DFT results

a mean-field microkinetic model on optB88-vdW//rev-vdW-DF2 (worse than guessing on published processes) gives thermal ALD of Mo on Mo(110) using Mo(C6H6)(CO)3 and H2 (doses: 10 Pa for 2 s then 100 Pa for 10 s, with 5 s purges) (remark: this model missed its lab check; the model has no sink for the precursor's carbon, so any that stays limits growth; no growth of Mo, with solid C favoured; that may be false, as this functional puts deposition too far uphill; the lack of growth may be false, as a ligand can't leave in the model) a net Mo growth per cycle at 100 °C of 0.00 atoms/nm².